## SnCuPdZr (#216)
vdW-DF3-opt1 results
volume: 17 Å³/atom

## MgMnO2 (P4/mmm)
HSE06 results
remark: not the ground state
volume: 10 Å³/atom